reaction cyclo[CH2CH2CH2CH2CH]* → cyclo[CH2CH2CH2CHCH]* + H* on Mo/N-terminated β-Mo2N(001) by harmonic transition-state theory on r²SCAN+rVV10//rev-vdW-DF2 (remark: the same calculation in rev-vdW-DF2 missed its lab check on barriers) => log10 of the forward rate constant in s⁻¹ at 200 °C 8.7, log10 of the forward rate constant in s⁻¹ at 300 °C 9.4, log10 of the forward rate constant in s⁻¹ at 400 °C 9.9, log10 of the reverse reaction rate per site in s⁻¹ at unit coverages and 300 °C 5.1